{"compound": "Li₂P₂S₆", "space_group": "Pnnm, orthorhombic", "method": "DFT-r2SCAN", "net magnetic moment μ [μB/atom]": 0.0}
{"compound": "GaRbFrF₅", "space_group": "Pmmm, orthorhombic", "method": "DFT-r2SCAN", "net magnetic moment μ [μB/atom]": 0.0}
{"compound": "CsRbIn2F6", "space_group": "F-43m", "method": "DFT-r2SCAN", "net magnetic moment μ [μB/atom]": 0.0}
{"compound": "W6Co7", "space_group": "R-3m", "method": "DFT-r2SCAN", "net magnetic moment μ [μB/atom]": 0.5}
{"compound": "Ta₂ErB₆", "space_group": "P6/mmm, hexagonal", "method": "DFT-PBE", "remark": "4f moments left out", "net magnetic moment μ [μB/atom]": 0.0}
{"compound": "cubic K₂SiH₆", "method": "DFT-r2SCAN", "net magnetic moment μ [μB/atom]": 0.0}
{"compound": "Pt₅Gd₄", "space_group": "P6̄2m, hexagonal", "method": "DFT-PBE", "net magnetic moment μ [μB/atom]": 0.0}
{"compound": "Sn₂Bi₂Sb₂Te₂Se₃", "space_group": "R3̄m, rhombohedral", "method": "DFT-PBE", "net magnetic moment μ [μB/atom]": 0.0}
{"compound": "ZnLi₂GeO₄", "space_group": "Pc, monoclinic", "method": "DFT-r2SCAN", "net magnetic moment μ [μB/atom]": 0.0}
{"compound": "SrBeGe", "space_group": "P63/mmc", "method": "DFT-r2SCAN", "net magnetic moment μ [μB/atom]": 0.0}
{"compound": "AlSb₂S₄Br", "space_group": "C2/m, monoclinic", "method": "r²SCAN+D4", "net magnetic moment μ [μB/atom]": 0.0}
{"compound": "La3V2N6", "space_group": "I4/mmm", "method": "DFT-r2SCAN", "net magnetic moment μ [μB/atom]": 0.0}
{"compound": "Sn₂MgF₆", "space_group": "P2₁/c, monoclinic", "method": "DFT-r2SCAN", "net magnetic moment μ [μB/atom]": 0.0}
{"compound": "monoclinic SiAs", "method": "DFT-r2SCAN", "net magnetic moment μ [μB/atom]": 0.0}
{"compound": "CrLuB₄", "space_group": "Cmmm, orthorhombic", "method": "DFT-PBEsol", "net magnetic moment μ [μB/atom]": 0.0}
{"compound": "Mn2GeO5", "space_group": "P-1", "method": "r²SCAN+U+rVV10", "remark": "the magnetic order is undecided", "net magnetic moment μ [μB/atom]": 1.0}
{"compound": "Mn₂SeO₆", "space_group": "P312, trigonal", "method": "r²SCAN+U", "net magnetic moment μ [μB/atom]": 0.9}
{"compound": "Sc₂ClF₅", "space_group": "Imm2, orthorhombic", "method": "r²SCAN+rVV10", "net magnetic moment μ [μB/atom]": 0.0}
{"compound": "RhZr₃", "space_group": "I4̄2m, tetragonal", "method": "DFT-r2SCAN", "net magnetic moment μ [μB/atom]": 0.1}
{"compound": "BiIn₂Au₂", "space_group": "P6₃/mmc, hexagonal", "method": "DFT-r2SCAN", "net magnetic moment μ [μB/atom]": 0.0}
{"compound": "Cs₂ZrP₂O₈", "space_group": "P3̄m1, trigonal", "method": "r²SCAN+rVV10", "net magnetic moment μ [μB/atom]": 0.0}
{"compound": "RbNaN₂O₆", "space_group": "R3m, rhombohedral", "method": "DFT-r2SCAN", "net magnetic moment μ [μB/atom]": 0.0}
{"compound": "Na2HgSnS4", "space_group": "Pc", "method": "DFT-PBE", "net magnetic moment μ [μB/atom]": 0.0}
{"compound": "CrCo4Al3", "space_group": "Im-3m", "method": "DFT-PBE", "net magnetic moment μ [μB/atom]": 0.4}